Calculated properties

A (100) slab of L12 Rh₃Ti was studied in r2SCAN, where its surface energy equals 2.59 J/m2.